DFT results

We ran PBEsol on ordered Zr$_{0.5}$Ti$_{0.5}$C (#164) and found that its near-Fermi-level density of states (DOS, window half-width ≈ 0.4 eV) is 0.172 states/eV per atom, its arithmetic mean of the Voigt and Reuss shear moduli is 170.2 GPa, its modulus of elasticity (Hill average) is 415.1 GPa, its C$_{11}$ is 465.8 GPa, its C$_{12}$ is 130.0 GPa and its C$_{13}$ is 143.1 GPa. When Cd6TeSe5 (P1) is calculated with PBEsol, the near-Fermi-level density of states (DOS, window half-width ≈ 0.4 eV) is 0.071 states/eV per atom. When CoIr$_{2}$Ni$_{3}$Pd$_{2}$Si$_{4}$ (#42) (C2 configuration) is calculated with PBEsol, the near-Fermi-level density of states (DOS, window half-width ≈ 0.4 eV) is 0.538 states/eV per atom and the relative energy vs. Fmm2 ordering is -0.329 meV atom⁻¹. When AsMnNi$_{2}$ (#123) is calculated with r2SCAN, the near-Fermi-level density of states (DOS, window half-width ≈ 0.4 eV) is 0.581 states/eV per atom, the spin polarization ratio near the Fermi energy is -20.72 % and the highest spin magnetic moment among all atomic sites is 3.714 Bohr magnetons. When Ta4Cr3C7 (R3) (spins up-up-down) is calculated with AM05, the near-Fermi-level density of states (DOS, window half-width ≈ 0.4 eV) is 0.551 states/eV per atom, the spin polarization ratio near the Fermi energy is 3.30 % and the highest spin magnetic moment among all atomic sites is 1.033 Bohr magnetons. We ran LAK on HgPb$_{7}$Se$_{7}$Te (#156) and found that its near-Fermi-level density of states (DOS, window half-width ≈ 0.4 eV) is 0.068 states/eV per atom. We ran HSE06 on ordered Hf$_{1.5}$Zr$_{1.5}$Ru$_{2}$Ir (#123) and found that its near-Fermi-level density of states (DOS, window half-width ≈ 0.4 eV) is 0.392 states/eV per atom. When B$_{6}$ScV$_{2}$ (#194) is calculated with OFR2, the near-Fermi-level density of states (DOS, window half-width ≈ 0.4 eV) is 0.314 states/eV per atom and the energy per atom referenced to the P6/mmm-ordered phase with 50% unlike pairs is -4.016 meV atom⁻¹.